First-principles data

Calculations on anatase TiO2 with 1 La for Ti and 1 interstitial H in 16 formula units (lowest arrangement found, stress-free, space group Pm, the ideal anatase cell's axes a ≤ b) with PBEsol on r2SCAN+rVV10 geometries (remark: not checked against measurements) yield a mean Z*_aa(O) of -3.10 e, a site-averaged b-axis Born effective charge of oxygen of -3.05 e, an average c-axis Born charge of oxygen of -2.72 e, a mean Z*_aa(H) of 0.67 e, a site-averaged b-axis Born effective charge of hydrogen of 0.42 e and an average c-axis Born charge of hydrogen of 0.38 e.

Calculations on dissociative electron capture by gaseous TiF2 to give TiF⁻ and atomic fluorine with r2SCAN-D4//ωB97X-D3(BJ) (remark: not checked against measurements) yield a thermochemical reaction threshold ΔE(0 K) of 5.72 eV.

Calculations on the gas-phase electron-impact dissociative ionization CHFClI + e⁻ → Cl⁺ + CHFI + 2e⁻ with ωB97M-V//ωB97X-D3(BJ) yield a thermochemical reaction threshold ΔE(0 K) of 16.44 eV.

With ωB97X-D3(BJ), we obtain for gaseous Y(iPr-fmd)⁺ (doublet, cation of: (N,N'-diisopropylformamidinato)yttrium) a distance from central Y to ligand N of 2.178 Å and a N–Y–N angle of 63 degrees.

Calculations on the reaction Ir(C2H4)2(acac)(g) + 47/2 H2O2(g) → Ir(s) + 9 CO2(g) + 31 H2O(g) (acac: acetylacetonate) with ωB97M-V with measured sublimation enthalpies (remark: this method missed its lab check) yield a change in enthalpy on reaction, ΔH, at 298 K of -77.73 eV.

Calculations on Ir on the Si site in Ge1 Si3 (space group P-4m2) (ordered alloy, 1c site with 4 Si nearest neighbors at an average distance of 2.36 Å) with DFT (r2SCAN) (remark: may be far off, from a poor partition) yield a Q_Bader(Ir), q = +1 of -1.97 e, a Q_Bader(Ir), q = 0 of -2.14 e and a Q_Bader(Ir), q = -1 of -2.17 e.

With rev-vdW-DF2, we obtain for the band of the antisymmetric deformation of GeH3 bonded to Si (2 modes per cell) at the reacting site after the step GeH4(g) → GeH3* + H* (at the two atoms of one dimer (bare Si and bare Si)) on clean Si0.5Ge0.5(001)-2×1 (cell covering 2.5 square nanometres) (remark: the product may have lower forms) an intensity-weighted ⟨ν̃_harm⟩ of 845 cm⁻¹.

Calculations on the etch step (*Si)2(*SiF)Si• + ClF3(g) → (*Si)2(*SiF)SiF + ClF2(g) (the dangling bond taking F from ClF3) on Si(100)-(2×1):F with one F on each dimer atom (simulation cell with a 1.18 nm² cross-section parallel to the surface) with HSE06-D3(BJ)//r2SCAN+rVV10 with a ωB97M-V cluster correction (remark: r2SCAN+rVV10 missed its lab check on barriers; a structure isn't fully relaxed; no saddle was found; other bonds change too; semilocal DFT tends to lower or remove radicals' barriers) yield an effective barrier including desorption, defined as the largest rise from any state to a later state of 2.55 eV.

With r2SCAN+rVV10, we obtain for one Se atom on free-standing monolayer 1H-WS2 with one S vacancy in the upper face (where it lands from above) a height above the sheet's mid-plane of 1.74 Å, a net atomic charge of Se from Bader analysis of -0.50 e, a magnetic moment in the PAW sphere of Se of 0.00 μB, a nearest-neighbour Se(guest)–W(sheet) separation of 2.53 Å, a displacement of the most displaced sheet atom of 0.19 Å and a total spin magnetic moment of 0.00 Bohr magnetons.

Calculations on an O atom (bonded to 1 In, 1 Ga and 2 Zn at 1.96 to 2.11 Å) in a-InGaZnO (In:Ga:Zn = 2:2:1) (quenched structure 7, no defects) with DFT (r2SCAN) (remark: such values missed their lab check; a learned potential made the glass) yield a ¹⁷O quadrupolar coupling constant C_Q of -1.58 MHz and a η (EFG) of 0.82.

With ωB97M-V/C-PCM//B3LYP-D4, we obtain for neutral In–P bond hydrolysis in In(OH)2(H2O)–PH2 (InP cluster model) in water (1 further explicit water, in pure water, hydrolysis) (remark: this method missed its lab check; in ωB97M-V/SMD it lies below a neighboring minimum, so is no barrier from that side; includes the metal's uptake of water; the metal may hold too few waters) a Gibbs free energy change ΔG on going from the separated reactants to the second TS (In–P scission) at 25 °C of 43.5 kJ/mol.

Calculations on the reaction AlH3Cl* → AlH3* + Cl* on Mo(110) with harmonic transition-state theory on r2SCAN+rVV10//rev-vdW-DF2 (remark: the same calculation in rev-vdW-DF2 missed its lab check on barriers) yield a log₁₀(k_−1/s⁻¹), reverse step, per site with θ = 1 for each reacting adsorbate, T = 300 °C of 5.1.

With rev-vdW-DF2, we obtain for the HF–NiSi(010) adsorption system (nickel/silicon surface termination, Miller indices in the b < a < c setting) a ΔZPVE on adsorption of 0.02 eV, a net atoms-in-molecules (AIM) charge of the adsorbate of -0.09 e, a ΔΦ_ads at an area of 1.16 nm² per adsorbate of 0.23 eV and a highest adsorbate normal-mode frequency (harmonic approximation) of 3482 cm⁻¹.

Calculations on the etch step *RuF3 + *F → RuF4(g) (the Ru is an adatom, and takes F from the terrace) on Ru(0001) bearing 4.0 terrace F per nm² (simulation cell with a 1.01 nm² cross-section parallel to the surface) with r2SCAN+rVV10 (remark: a structure isn't fully relaxed) yield a ZPE correction to the activation energy of -0.01 eV.

Calculations on adsorbed HfCl4 on β-Si3N4(0001) with surface densities of 6.0 nm⁻² NH2 and 6.0 nm⁻² NH (0.67 intact molecules per nm²) with rev-vdW-DF2//r2SCAN+rVV10 (remark: not checked against measurements) yield an adsorption energy E_ads (negative = exothermic) of -1.13 eV.

Calculations on a Zn atom (bonded to 4 O at 1.95 to 2.08 Å) in amorphous InGaZnO4 cooled from the melt at 3 K/ps (quenched structure 8, no defects) with DFT (r2SCAN) (remark: such values missed their lab check; a learned potential made the glass) yield a ⁶⁷Zn quadrupole coupling constant (C_Q) of -15.7 MHz and a η (EFG) of 0.53.

With PBE0-D3(BJ), we obtain for the gas-phase reaction RuCp2 + H2O → RuCp(OH) + CpH a magnitude of the imaginary frequency at the transition state of 1013 cm⁻¹, a d(O-H) of the breaking bond in the transition state of 1.342 Å, a d(Ru-C) of the breaking bond in the transition state of 2.953 Å, an interatomic distance between carbon and hydrogen in the transition state, for the bond that forms of 1.273 Å and an interatomic distance between ruthenium and oxygen in the transition state, for the bond that forms of 2.070 Å.

Calculations on tetragonal (P42/nmc) HfO2 doped with 6.25 at.% Si (cation basis) (epitaxial constraint: polar phase (111), biaxial strain -3%, orientation of lowest energy for this phase, 1 SQS, Hf30Si2O64) with DFT-LDA (remark: not checked against measurements; the tetragonal cell is distorted, and is tetragonal only on average) yield an average high-frequency dielectric constant ε_∞ of 4.98.

Calculations on monoclinic (P21/c) HfO2 with Ca on 3.12% of the cation sites and compensating vacancies on 1.56% of the O sites (clamped to the polar phase's (111) plane at +3% biaxial strain, in its own lowest orientation, one quasi-random Hf31CaO63 cell) with DFT (r2SCAN) (remark: not checked against measurements) yield an energy relative to the polar orthorhombic Pca2_1 film of -50.6 meV per formula unit.

With PBEsol + defect scattering theory, we obtain for the Si vacancy in Mo1 Si2 (space group I4/mmm) (remark: not checked against measurements; only the initial slope, as a whole at.% may add far less; may not be converged with the cell's size) a Tr(Δρ_0)/(3c) (c → 0) of 174 μΩ cm per at.%.

Calculations on the reaction O-ZrCl3* + H2O → O-ZrCl2(OH)* + HCl (co-reactant's ligand exchange; following O-H* + ZrCl4 → O-ZrCl3* + HCl; the grafted Zr is bonded to one O and one OH of the surface) on alpha-cristobalite SiO2 (101) surface, single silanol coverage 4.9 /nm² (cell cross-section 1.63 nm² parallel to the surface) with transition-state theory on RPBE//r2SCAN+rVV10 (remark: r2SCAN+rVV10 missed its lab check on barriers; the products lie above the transition state) yield a log10 of the rate in s⁻¹ per unoccupied site for gas-phase reactant at 1 Torr crossing the barrier at 200 °C of -0.5, a log10 of the rate in s⁻¹ per unoccupied site for gas-phase reactant at 1 Torr crossing the barrier at 300 °C of 0.1, a log10 of the rate in s⁻¹ per unoccupied site for gas-phase reactant at 1 Torr crossing the barrier at 400 °C of 0.6, a log k (base 10, s⁻¹) referenced to the adsorbed state, T = 100 °C of 3.9, a log k (base 10, s⁻¹) referenced to the adsorbed state, T = 200 °C of 6.0 and a log k (base 10, s⁻¹) referenced to the adsorbed state, T = 300 °C of 7.3.

With DFT (r2SCAN), we obtain for 4H-SiC:B (P63mc, 0.781% of Si sites, [B] = 3.8×10²⁰ cm⁻³) (periodic array of neutral dopants, site beside 4 C (hexagonal), at the undoped r2SCAN lattice, site symmetry 3m) (remark: not checked against measurements; another form is close in energy, and other methods may prefer it) a SOC-induced change in E_VBM − E_F (undoped host, rigid-band approximation, same hole concentration) of 0.004 eV.

Calculations on the splitting of the Ge–H bond in GeH(GeH3)2–H (a cluster mimicking Ge) by molecular water under aqueous conditions (6 additional explicit water molecules, pure water, direct pathway without an adduct) with r2SCAN-D4/SMD//B3LYP-D4 (remark: this method missed its lab check; ωB97M-V's barriers for Ge and SiGe are far above those from measured etch rates) yield an activation free energy at 25 °C (largest rise from the reactants or any earlier minimum) of 176.1 kJ/mol and a log₁₀(k_TST/s⁻¹) per bond (pure H₂O, 25 °C) of -18.1.

With a collision-limit estimate on CCSD(T)//PBE0-D3(BJ), we obtain for the gas-phase reaction [AlEt3]2 → 2 AlEt3 (remark: not checked against measurements) a log10 of the upper-bound first-order rate constant (s⁻¹) in the high-pressure limit at 200 °C of 10.6 and a log10 of the upper-bound first-order rate constant (s⁻¹) in the high-pressure limit at 300 °C of 12.2.